crystal; system; theory; remark; nuclear quadrupole coupling constant C_Q of ¹⁷O [MHz]
amorphous InGaZnO4 of low density (5.24 g/cm³); O atom (bonded to 2 In and 2 Ga at 1.84 to 2.44 Å), defect-free, quenched sample 8; LAK on r2SCAN geometries; "such values missed their lab check; a learned potential made the glass"; 3.43